{"formula": "Y4Zr3O12", "sg": "P-1, no. 2", "xc": "r2SCAN", "magnetic moment per atom [μB/atom]": 0.00}